Calculated properties

## the reaction Al(CH3CH(CH2)CH3)2(acac)* → Al(CH3CH(CH2)CH3)2* + acac* on Al/Co-terminated CoAl(110), acac: acetylacetonate
harmonic transition-state theory on optB88-vdW//rev-vdW-DF2 results
remark: the same calculation in rev-vdW-DF2 missed its lab check on barriers; the program warned about an electronic state; DFT didn't follow the whole path
log10 of the forward rate coefficient in s⁻¹ at 200 °C: 3.2
log10 of the forward rate coefficient in s⁻¹ at 300 °C: 5.0
log10 of the forward rate coefficient in s⁻¹ at 400 °C: 6.2
log10 of the reverse rate coefficient in s⁻¹ per surface site at 300 °C, for unit coverages of the reacting species: 5.8
log10 of the reactive sticking probability at 300 °C: 0.0

## Sn on Ga's site with added H near the interface of amorphous SiO2 on amorphous InGaZnO4 (model 2), 2.5 Å into the amorphous InGaZnO4 from interface 1
HSE06 results
remark: one site in one model; includes a wider rearrangement of the stack; not checked against measurements
reaction energy of passivation with H2 as the atomic reservoir, E_F at midgap of amorphous InGaZnO4 (negative if exothermic): -1.35 eV

## HCl* on Al/Ir-terminated IrAl(110)
r2SCAN+rVV10//rev-vdW-DF2 results
remark: the same calculation in rev-vdW-DF2 missed its lab check on binding energies
harmonic ΔG_ads at 200 °C, 10 Pa: 0.67 eV
harmonic ΔG_ads at 300 °C, 10 Pa: 0.87 eV
harmonic ΔG_ads at 400 °C, 10 Pa: 1.06 eV

## a-InGaZnO4 (cooling rate 3 K/ps), Zn atom (bonded to 4 O; 2.57 Å from the defect) at interstitial H (charge -1; as a hydroxyl; nearest metals Ga at 2.4 Å, In at 2.5 Å, Zn at 2.6 Å, In at 2.6 Å and Ga at 3.5 Å)
r2SCAN results
remark: such values missed their lab check; a learned potential made the glass; metals trap two of the electrons, and in HSE06 such forms are almost never as stable as charge +1; includes a lasting rearrangement of the glass
⁶⁷Zn quadrupolar coupling constant C_Q: 23.5 MHz
EFG tensor asymmetry: 0.59